We ran r²SCAN on interstitial platinum atom at a 90° Shockley partial dislocation in Si (space group No. 227) (Burgers vector 1/6⟨112⟩, line along ⟨110⟩, glide plane (111), core structure: glide set, with the double-period reconstruction, one defect per 15.4 Å of line) (remark: this method missed its lab check) and found that its binding energy to the dislocation (positive if they attract, charge 0) is 1.23 eV. We ran dielectric-dependent r2SCAN hybrid on r2SCAN geometries on the Ga vacancy at the As core of the Frank partial of vacancy type in GaAs (space group F-43m) (Burgers vector 1/3⟨111⟩, line along ⟨110⟩, fault plane (111), lowest core structure found, one defect per 16.0 Å of line) (remark: the same calculation in r2SCAN missed its lab check in Si; includes the potential of a charged line, which depends on the cell; may include the metastable core's own relaxation) and found that its binding energy to the dislocation (positive if they attract, Fermi level at mid-gap, charge -1 at the core and -2 in the bulk) is 2.69 eV. When interstitial Si at the core of the 90° Shockley partial dislocation with C core atoms in SiC (space group No. 216) (Burgers vector 1/6⟨112⟩, line along ⟨110⟩, glide plane (111), core structure: glide set, with the double-period reconstruction, one defect per 12.3 Å of line) is calculated with r²SCAN (remark: this method missed its lab check in Si; an electronic state is unsure), the binding energy to the dislocation (positive if they attract, Fermi level at mid-gap, charge +1 at the core and +3 in the bulk) is 5.30 eV, the binding energy to the dislocation (positive if they attract, charge +2) is 5.51 eV, the binding energy to the dislocation (positive if they attract, charge +1) is 6.34 eV and the binding energy to the dislocation (positive if they attract, charge 0) is 6.36 eV. When substitutional P on the B site at the P-core 30° Shockley partial in BP (space group No. 216) (Burgers vector 1/6⟨112⟩, line along ⟨110⟩, glide plane (111), core structure: glide set, with its core atoms paired along the line, one defect per 12.8 Å of line) is calculated with r²SCAN (remark: this method missed its lab check in Si), the binding energy to the dislocation (positive if they attract, Fermi level 0.15 eV above the valence band) is 0.22 eV and the binding energy to the dislocation (positive if they attract, Fermi level 1.15 eV above the valence band) is 1.56 eV. When Ge on C's site at the perfect 60° dislocation in C (space group Fd-3m) (Burgers vector 1/2⟨110⟩, line along ⟨110⟩, glide plane (111), core structure: glide set, with a 5/7 ring and its core atoms paired along the line, one defect per 10.1 Å of line) is calculated with dielectric-dependent r2SCAN hybrid on r2SCAN geometries (remark: the same calculation in r2SCAN missed its lab check in Si), the binding energy to the dislocation (positive if they attract, charge 0) is 5.02 eV. We ran r²SCAN on substitutional Fe on the Ga site at the Sb-core 90° Shockley partial in GaSb (space group No. 216) (Burgers vector 1/6⟨112⟩, line along ⟨110⟩, glide plane (111), core structure: glide set, with the double-period reconstruction, one defect per 17.3 Å of line) (remark: this method missed its lab check in Si; includes the potential of a charged line, which depends on the cell) and found that its binding energy to the dislocation (positive if they attract, charge -1) is 0.60 eV.